DFT (PBEsol) run on CaPdPb (P-62m), geometry optimized at the r²SCAN level finished: a-axis ρ₀λ figure of merit in the constant-mean-free-path approximation = 21.3 ×10⁻¹⁶ Ω m², (ρ₀λ)_c, constant mean free path = 18.1 ×10⁻¹⁶ Ω m², ρλ (constant λ, from direction-averaged σ) = 20.2 ×10⁻¹⁶ Ω m²
LAK run on ZrTi2H4 (Fd-3m), geometry optimized at the r²SCAN level (remark: its Fermi surface is small, so slight doping could change this greatly) finished: ρλ at constant λ = 254 ×10⁻¹⁶ Ω m²
r²SCAN+SOC run on CsRh2As2 (I4/mmm), r2SCAN structure finished: a-axis ρ₀λ figure of merit in the constant-mean-free-path approximation = 19.4 ×10⁻¹⁶ Ω m², (ρ₀λ)_c, constant mean free path = 179 ×10⁻¹⁶ Ω m², ρλ (constant λ, from direction-averaged σ) = 27.5 ×10⁻¹⁶ Ω m²
HSE06 hybrid DFT run on TiNi2Cu (Pmmn), axes labelled so that a is shorter than b (remark: not checked against measurements) finished: a-axis ρ₀λ figure of merit in the constant-mean-free-path approximation = 9.58 ×10⁻¹⁶ Ω m², b-axis ρ₀λ figure of merit in the constant-mean-free-path approximation = 9.58 ×10⁻¹⁶ Ω m², (ρ₀λ)_c, constant mean free path = 23.4 ×10⁻¹⁶ Ω m², directionally averaged resistivity–mean free path product, constant-λ approximation = 11.9 ×10⁻¹⁶ Ω m²
r2SCAN meta-GGA run on LaPt2B2C (lanthanum platinum borocarbide) (I4/mmm), geometry optimized at the r²SCAN level finished: a-axis ρ₀λ figure of merit in the constant-mean-free-path approximation = 14.1 ×10⁻¹⁶ Ω m², (ρ₀λ)_c, constant mean free path = 11.0 ×10⁻¹⁶ Ω m², ρλ (constant λ, from direction-averaged σ) = 12.9 ×10⁻¹⁶ Ω m²
LAK run on LiMgPdSn (F-43m), geometry optimized at the r²SCAN level finished: ρλ at constant λ = 12.1 ×10⁻¹⁶ Ω m²
r2SCAN meta-GGA run on K2Hg7 (P-3m1), geometry optimized at the r²SCAN level finished: a-axis ρ₀λ figure of merit in the constant-mean-free-path approximation = 24.3 ×10⁻¹⁶ Ω m², (ρ₀λ)_c, constant mean free path = 24.6 ×10⁻¹⁶ Ω m², ρλ (constant λ, from direction-averaged σ) = 24.4 ×10⁻¹⁶ Ω m²
LAK run on sudburyite (palladium monoantimonide), geometry optimized at the r²SCAN level finished: a-axis ρ₀λ figure of merit in the constant-mean-free-path approximation = 10.6 ×10⁻¹⁶ Ω m², (ρ₀λ)_c, constant mean free path = 10.2 ×10⁻¹⁶ Ω m², ρλ (constant λ, from direction-averaged σ) = 10.5 ×10⁻¹⁶ Ω m²
r2SCAN meta-GGA run on Y3Os (Pnma), r2SCAN structure, axes c < a < b finished: a-axis ρ₀λ figure of merit in the constant-mean-free-path approximation = 35.0 ×10⁻¹⁶ Ω m², b-axis ρ₀λ figure of merit in the constant-mean-free-path approximation = 32.5 ×10⁻¹⁶ Ω m², (ρ₀λ)_c, constant mean free path = 30.1 ×10⁻¹⁶ Ω m², ρλ (constant λ, from direction-averaged σ) = 32.4 ×10⁻¹⁶ Ω m²
r²SCAN+SOC run on Sc5Rh2In4 (Pbam), r²SCAN meta-GGA geometry, axes labelled b, a, c from longest to shortest finished: a-axis ρ₀λ figure of merit in the constant-mean-free-path approximation = 31.5 ×10⁻¹⁶ Ω m², b-axis ρ₀λ figure of merit in the constant-mean-free-path approximation = 35.5 ×10⁻¹⁶ Ω m², (ρ₀λ)_c, constant mean free path = 14.3 ×10⁻¹⁶ Ω m², ρλ (constant λ, from direction-averaged σ) = 23.1 ×10⁻¹⁶ Ω m²
DFT (PBEsol) run on YPdGa2 (Cmcm), r²SCAN meta-GGA geometry, axes labelled b, c, a from longest to shortest finished: a-axis ρ₀λ figure of merit in the constant-mean-free-path approximation = 13.9 ×10⁻¹⁶ Ω m², b-axis ρ₀λ figure of merit in the constant-mean-free-path approximation = 17.2 ×10⁻¹⁶ Ω m², (ρ₀λ)_c, constant mean free path = 16.7 ×10⁻¹⁶ Ω m², ρλ (constant λ, from direction-averaged σ) = 15.8 ×10⁻¹⁶ Ω m²
r2SCAN meta-GGA run on Zr2InN (P63/mmc), geometry optimized at the r²SCAN level finished: a-axis ρ₀λ figure of merit in the constant-mean-free-path approximation = 19.0 ×10⁻¹⁶ Ω m², (ρ₀λ)_c, constant mean free path = 16.2 ×10⁻¹⁶ Ω m², ρλ (constant λ, from direction-averaged σ) = 18.0 ×10⁻¹⁶ Ω m²
LAK run on YNiAl4 (Cmcm), r2SCAN structure, axes a < c < b finished: a-axis ρ₀λ figure of merit in the constant-mean-free-path approximation = 12.3 ×10⁻¹⁶ Ω m², b-axis ρ₀λ figure of merit in the constant-mean-free-path approximation = 34.3 ×10⁻¹⁶ Ω m², (ρ₀λ)_c, constant mean free path = 14.1 ×10⁻¹⁶ Ω m², ρλ (constant λ, from direction-averaged σ) = 16.6 ×10⁻¹⁶ Ω m²
r2SCAN meta-GGA run on Cu3Au-type Mg3In (remark: not checked against measurements) finished: ρλ at constant λ = 9.65 ×10⁻¹⁶ Ω m²
DFT (PBEsol) run on LiRh2Si2 (P4/mbm), geometry optimized at the r²SCAN level finished: a-axis ρ₀λ figure of merit in the constant-mean-free-path approximation = 19.0 ×10⁻¹⁶ Ω m², (ρ₀λ)_c, constant mean free path = 17.4 ×10⁻¹⁶ Ω m², ρλ (constant λ, from direction-averaged σ) = 18.4 ×10⁻¹⁶ Ω m²
HSE06 hybrid DFT run on CsCl-type TiOs, geometry optimized at the r²SCAN level finished: ρλ at constant λ = 34.1 ×10⁻¹⁶ Ω m²
DFT (PBEsol) run on L10 PtHg, geometry optimized at the r²SCAN level finished: a-axis ρ₀λ figure of merit in the constant-mean-free-path approximation = 15.0 ×10⁻¹⁶ Ω m², (ρ₀λ)_c, constant mean free path = 8.68 ×10⁻¹⁶ Ω m², ρλ (constant λ, from direction-averaged σ) = 12.1 ×10⁻¹⁶ Ω m²
r²SCAN+SOC run on BaSn5 (P6/mmm), r2SCAN structure finished: a-axis ρ₀λ figure of merit in the constant-mean-free-path approximation = 10.2 ×10⁻¹⁶ Ω m², (ρ₀λ)_c, constant mean free path = 47.9 ×10⁻¹⁶ Ω m², ρλ (constant λ, from direction-averaged σ) = 13.9 ×10⁻¹⁶ Ω m²
HSE06 hybrid DFT run on SrHg2In2 (I4/mmm), geometry optimized at the r²SCAN level finished: a-axis ρ₀λ figure of merit in the constant-mean-free-path approximation = 13.2 ×10⁻¹⁶ Ω m², (ρ₀λ)_c, constant mean free path = 18.0 ×10⁻¹⁶ Ω m², ρλ (constant λ, from direction-averaged σ) = 14.5 ×10⁻¹⁶ Ω m²
LAK run on YRh3B2 (P6/mmm), geometry optimized at the r²SCAN level finished: a-axis ρ₀λ figure of merit in the constant-mean-free-path approximation = 29.8 ×10⁻¹⁶ Ω m², (ρ₀λ)_c, constant mean free path = 5.76 ×10⁻¹⁶ Ω m², ρλ (constant λ, from direction-averaged σ) = 12.5 ×10⁻¹⁶ Ω m²
HSE06 hybrid DFT run on Y3GaC (Pm-3m), r2SCAN structure (remark: its Fermi surface is small, so slight doping could change this greatly) finished: ρλ at constant λ = 273 ×10⁻¹⁶ Ω m²
r²SCAN+SOC run on Re2C (P63/mmc), r2SCAN structure finished: a-axis ρ₀λ figure of merit in the constant-mean-free-path approximation = 16.1 ×10⁻¹⁶ Ω m², (ρ₀λ)_c, constant mean free path = 6.90 ×10⁻¹⁶ Ω m², ρλ (constant λ, from direction-averaged σ) = 11.1 ×10⁻¹⁶ Ω m²
DFT (PBEsol) run on WAl12 (Im-3), r2SCAN structure finished: ρλ at constant λ = 22.4 ×10⁻¹⁶ Ω m²
DFT (PBEsol) run on V3GeC (Cmcm), r²SCAN meta-GGA geometry, axes labelled b, c, a from longest to shortest finished: a-axis ρ₀λ figure of merit in the constant-mean-free-path approximation = 20.5 ×10⁻¹⁶ Ω m², b-axis ρ₀λ figure of merit in the constant-mean-free-path approximation = 19.7 ×10⁻¹⁶ Ω m², (ρ₀λ)_c, constant mean free path = 9.44 ×10⁻¹⁶ Ω m², ρλ (constant λ, from direction-averaged σ) = 14.6 ×10⁻¹⁶ Ω m²